Computed values

## excess hydrogen atom in a-Ti₃₇Al₂₇C₃₆, in one cell, at the highest saddle of the easiest endless path, with nearby atoms Al 1.66, Ti 1.83, C 2.14 Å away, without zero-point energy
RPBE on rescaled r2SCAN geometries results
remark: not checked against measurements; for H in metallic glasses such barriers are mostly above the measured ones; a learned potential made the glass
permeation activation energy (per atom, referenced to gas-phase H₂): 0.77 eV
activation energy for diffusion: 1.05 eV